Simulation summary

Compound, Case, Theory, Remark, Result
α-cristobalite SiO₂(101) with a surface OCH₃ density of 4.9 nm⁻², "reaction SiMe3(NMe2) → SiMe3* + NMe2* (opening one of the surface's Si-O bonds; SiMe3(NMe2) = (dimethylamino)trimethylsilane), 1.63 nm² supercell", optB88-vdW//r2SCAN+rVV10, "r2SCAN+rVV10 missed its lab check on barriers; a lower path may exist; a lower, reacted state exists", activation barrier from the adsorbed state 3.19 eV
clean Si(001)-(2×1) with one subsurface Ge atom just below the reaction site, "reaction SiH3CH3(g) → SiH2CH3* + H* (dissociative adsorption) at the two atoms of one dimer (bare Si and bare Si), 2.36 nm² surface cell", HSE06-D3(BJ)//r2SCAN+rVV10, r2SCAN+rVV10 missed its lab check on barriers, activation energy from the adsorbed state 0.39 eV; energy of the transition state above the separated reactants -0.36 eV; reverse barrier 2.07 eV; overall kinetic barrier (largest cumulative energy climb between any state and a later one) 0.39 eV
"NH₂/H-terminated Si(100)-(2×1) (one of each per dimer, all NH₂ on the same side of the dimer row)", "reaction N-H* + AlMe3 → N-AlMe2* + CH4 (first ligand exchange), 1.18 nm² supercell", HSE06-D3(BJ)//r2SCAN+rVV10 with a CCSD(T) cluster correction, r2SCAN+rVV10 missed its lab check on barriers, activation energy from the adsorbed state 1.30 eV; ΔETS (vs. separated reactants) -0.13 eV; reverse activation energy relative to the adsorbed products 1.42 eV
pristine W(110), "reaction [C4H10O3Si]H* + MoCl5 → [C4H10O3Si]MoCl4* + HCl at a full inhibitor layer of butyltrihydroxysilane (bound by Si(nBu)(OH)3 → SiC4H11O3* + ½ H2; 5.4 per nm²), less one molecule per cell,, 1.48 nm² supercell", r2SCAN+rVV10, "not checked against measurements; an unconfirmed saddle; the adsorbed precursor is ionized, so this holds only at about one per cell; the reference layer relaxed to a lower form", activation barrier from the adsorbed state 1.07 eV